## H-covered Si(001)-2×1 with rebonded SB steps, reaction AsH3(g) + H* → AsH2* + H2(g) (exchange with a surface group; the two bonds swap partners) at a surface Si atom that is rebonded to a step, 4.73 nm² cell
ωB97M-V//r²SCAN+rVV10 results
remark: not checked against measurements; a lower path may exist
activation barrier (from the adsorbed state): 2.55 eV
transition-state energy (relative to the separated reactants): 2.22 eV
reverse barrier (from the adsorbed products): 2.64 eV
overall barrier (largest rise from any state to a later one, desorption included): 2.55 eV

## amorphous SiO2 with an OH coverage of 4.1 nm⁻², etch step (*O)2SiF2 + HF(g) + H2O(g) → (*O)SiF3 + *OH + H2O(g) (HF breaking the Si-O back bond, with H2O as the proton's relay; once the site has reacted with 1 HF), at a site where one Si atom starts bonded to F at 1.57, F at 1.57, O at 1.61, O at 1.61 Å, 1.45 nm² cell
ωB97M-V//r²SCAN+rVV10 results
remark: r2SCAN+rVV10 missed its lab check on barriers; one patch of a glass that a learned potential made; one site of one small amorphous model; the surface is metastable, as it has a lower form
activation barrier (from the adsorbed state): 0.87 eV
transition-state energy (relative to the separated reactants): -0.38 eV
reverse barrier (from the adsorbed products): 0.93 eV